[r2SCAN] Mn5Pd4Pt (Pmmm): sizes of spin moments (with spin-orbit coupling, Mn) = 4.10 μB
[r2SCAN+rVV10] monoclinic La4As2PS (P2/m, #10): colour CIELAB (L*) = 62, colour CIELAB (a*) = 1, colour CIELAB (b*) = 1, colour CIELAB (C*) = 1
[r2SCAN] monoclinic CaMg11Pd (C2/m, #12): calculated band gap = 0.00 eV
[r2SCAN] trigonal Ca3Pt9GeB2 (P-3m1, #164): states at the Fermi level per eV per atom of its element (Ca 3d) = 0.15, states at the Fermi level per eV per atom of its element (Pt 5d) = 0.18, states at the Fermi level per eV per atom of its element (Ge 4s) = 0.023, states at the Fermi level per eV per atom of its element (Ge 4p) = 0.20, states at the Fermi level per eV per atom of its element (B 2p) = 0.26
[r2SCAN] LaZr4Zn5 (P4/mmm): states at the Fermi level = 0.47 per eV per atom
[r2SCAN+rVV10] orthorhombic BaAgCmSe3 (Cmcm, #63): mean Bader charge (Ag) = 0.13 e, mean Bader charge (Ba) = 1.46 e, mean Bader charge (Cm) = 1.76 e, mean Bader charge (Se) = -1.12 e
[r2SCAN] tetragonal Au8Al (I4/mmm, #139) (remark: metallic, and in good metals electrons carry most of the heat): bulk over shear modulus = 9.59, longitudinal sound speed = 3.18 km/s, transverse sound speed = 0.96 km/s, mean sound speed = 1.10 km/s, Debye temperature = 127 K, minimum lattice thermal conductivity = 0.43 W/(m K)
[r2SCAN shifted to the HSE06 gap] monoclinic NbON (C2/m, #12): onset of direct absorption at 1 per μm = 2.90 eV, calculated onset above band gap = 0.21 eV, onset of direct absorption at 10 per μm = 3.06 eV, direct absorption at 589 nm = 0.00 per μm, efficiency of an ideal solar cell 0.5 μm thick by direct absorption = 5.3 %
[HSE06] TlAgRhF6 (P312): calculated least direct gap = 1.26 eV
[r2SCAN+rVV10 shifted to the HSE06 gap] hexagonal KSc(C2O4)2·2H2O (P6222, #180): refractive index at long wavelengths = 1.54, electronic permittivity = 2.38, refractive index at 589 nm = 1.56, birefringence at long wavelengths = 0.023, birefringence at 589 nm = 0.023, Abbe number = 44
[r2SCAN] CsMnTiS3 (P-1): electron density of states mass = 3.2 m_e, effective density of conduction states at 300 K = 1.4e+20 per cm³, distance to the next conduction band of its spin = 0.12 eV, distance to the conduction bottom of the other spin = 0.03 eV, hole mass = 7.7 m_e, hole density of states mass = 6.6 m_e
[r2SCAN] tetragonal NiRhIr (I4mm, #107): nearest neighbours (Ni–Ir) = 2.56 Å, nearest neighbours (Ni–Rh) = 2.60 Å
[r2SCAN+rVV10] monoclinic Rb3CeAc2Se6 (C2/m, #12): volume = 34.9 Å³ per atom
[r2SCAN] orthorhombic Mn3Fe13 (Amm2, #38): electrons per atom (filled shells, Mn 3d) = 5.7, band centre from the Fermi level (filled shells, Mn 3d) = -2.76 eV, electrons per atom (filled shells, Fe 3d) = 6.8, band centre from the Fermi level (filled shells, Fe 3d) = -2.37 eV
[r2SCAN] orthorhombic Ra2PtH6 (Cmce, #64): electron mass (along c) = 0.31 m_e, electron mass (along b) = 0.52 m_e, electron mass (along a) = 0.78 m_e
[r2SCAN] monoclinic CeRuSi2 (P21/m, #11): electrons per atom (filled shells, Si 3p) = 2.6, band centre from the Fermi level (filled shells, Si 3p) = -3.43 eV
[r2SCAN+rVV10] orthorhombic Ba2BiSb2 (Immm, #71): colour CIELAB (L*) = 74, colour CIELAB (a*) = 2, colour CIELAB (b*) = -2, colour CIELAB (C*) = 2
[r2SCAN] tetragonal HoAgS2 (P41212, #92): distance to the next valence band = 0.00 eV
[r2SCAN] tetragonal Ce2Ni3BeSi4 (P-4m2, #115): states at the Fermi level per eV per atom of its element (Ce 5d) = 0.31, states at the Fermi level per eV per atom of its element (Ce 4f) = 1.30, states at the Fermi level per eV per atom of its element (Ni 3d) = 0.27, states at the Fermi level per eV per atom of its element (Si 3p) = 0.19
[r2SCAN shifted to the HSE06 gap] monoclinic SrCa3Ti4O12 (Pm, #6): refractive index at 589 nm (at 16° from a) = 2.30, refractive index at 589 nm (along b) = 2.31, refractive index at 589 nm (at 15° from c) = 2.31
[r2SCAN] monoclinic Y2Mg3Ru2 (C2/m, #12): colour CIELAB (L*) = 80, colour CIELAB (a*) = 2, colour CIELAB (b*) = -1, colour CIELAB (C*) = 2
[r2SCAN] AgZnGa2 (Pmna): energy of formation = 0.08 eV per atom
[r2SCAN] trigonal Rb3AcSb2O6 (P-3m1, #164): field gradient Vzz (O) = 7.09 ×10²¹ V/m², field gradient's asymmetry (O) = 0.16, quadrupole coupling size (O) = 4.39 MHz, highest NQR line (O) = 1.31 MHz
[r2SCAN] tetragonal Zr2MnCoIr2Al2 (P-4m2, #115): colour CIELAB (L*) = 72, colour CIELAB (a*) = 1, colour CIELAB (b*) = -3, colour CIELAB (C*) = 4
[r2SCAN+rVV10 shifted to the HSE06 gap] monoclinic RbLiScBr5 (C2/c, #15): refractive index at 589 nm (at 7° from c) = 1.84, refractive index at 589 nm (nearly perpendicular to the bc plane) = 1.85, refractive index at 589 nm (along b) = 1.86
[r2SCAN] HfTi2NiPd3As4 (Pm): mean Bader charge (Hf) = 1.70 e, mean Bader charge (Ti) = 1.47 e, mean Bader charge (Ni) = -0.15 e, mean Bader charge (Pd) = -0.45 e, mean Bader charge (As) = -0.79 e
[r2SCAN] BaCa2Ag9 (R-3m): absorption of a small sphere in water (400 to 700 nm) = 53 μm²/μm³, absorption of a small sphere in water (700 to 1350 nm) = 2.8 μm²/μm³
[r2SCAN+rVV10 shifted to the HSE06 gap] monoclinic C12H17ClFNO (P21, #4): refractive index at long wavelengths = 1.68, electronic permittivity = 2.81, refractive index at 589 nm = 1.70, birefringence at long wavelengths = 0.144, birefringence at 589 nm = 0.160, Abbe number = 36
[r2SCAN+rVV10] TiTa2Se2S4 (P3m1): mean Bader basin volume (Ti) = 9.6 Å³, mean Bader basin volume (Ta) = 12.8 Å³, mean Bader basin volume (Se) = 28.4 Å³, mean Bader basin volume (S) = 24.4 Å³
[r2SCAN] tetragonal YAg2Ga2 (P4/nmm, #129): electrons per atom (filled shells, Y 4d) = 2.0, band centre from the Fermi level (filled shells, Y 4d) = -2.08 eV, electrons per atom (filled shells, Ag 4d) = 9.7, band centre from the Fermi level (filled shells, Ag 4d) = -5.45 eV, electrons per atom (filled shells, Ga 4s) = 1.3, band centre from the Fermi level (filled shells, Ga 4s) = -6.61 eV
[HSE06] monoclinic Ca4Bi2O (P21/m, #11): calculated least direct gap = 0.57 eV, calculated band gap with spin-orbit coupling = 0.12 eV, calculated least direct gap with spin-orbit coupling = 0.12 eV
[r2SCAN] monoclinic RbH2PO4 (P21/c): hole mass (at 4° from [101]) = 8.4 m_e, hole mass (at 18° from [10−1]) = 11 m_e, hole mass (along b) = 15 m_e